Simulation summary

| formula | space group | system | method | density of states within about 0.4 eV of the Fermi level [states/eV per atom] |
|---|---|---|---|---|
| TiTaSi4 | F222, no. 22 | neutral Ti monovacancy, supercell size: 36 atoms | r2SCAN+SOC | 0.280 |